Computed values

* ThAu2Al2 [#139]: r²SCAN ρ 11.08 g/cc, signed distance to the hull of all other phases (positive above) 26 meV atom⁻¹, atomisation energy per atom 4.74 eV/atom, density of states at the Fermi energy 0.39 per eV per atom
* K3BaMgSi [Pmmn]: r²SCAN atomic volume 55.2 Å³ per atom
* cubic ZnSe: a calculation of effective masses (r²SCAN on HSE06's structure, without spin-orbit coupling) lowest hole effective mass in any crystal direction 0.67 m_0, maximum eigenvalue of the hole effective-mass tensor 0.67 m_0, VB1–VB2 splitting at the VBM 0.00 eV, minimum interband spacing to the next-higher band over near-edge electron states 4.39 eV, minimum splitting between the top two valence bands near the VBM 0.00 eV [experiment: hole mass = 0.6 m_e (zincblende, 300 K)]
* MgP2H4 [#33]: GGA-PBEsol ρ 1.09 g/cc